B adatom on a freestanding 2H-MoS2 monolayer by HSE (remark: the same atoms are lower as another defect; such sites, shapes and spins missed their lab check) → B height above the top atomic layer in charge state +1 0.44 Å, Bader net charge on boron in charge state +1 1.19 e, net spin magnetic moment (q = 0) 1 μ_B, nearest-neighbor distance of the B atom (to S) in the 0 charge state 1.84 Å, B height above the top atomic layer in charge state 0 0.09 Å, Bader net charge on boron in charge state 0 1.21 e
B adatom on a freestanding 2H-WSe2 monolayer by HSE (remark: the same atoms are lower as another defect; such sites, shapes and spins missed their lab check) → B height above the top atomic layer in charge state 0 0.06 Å, Bader net charge on boron in charge state 0 0.52 e, nearest-neighbor distance of the B atom (to Se) in the -1 charge state 1.99 Å, B height above the top atomic layer in charge state -1 0.05 Å, Bader net charge on boron in charge state -1 0.59 e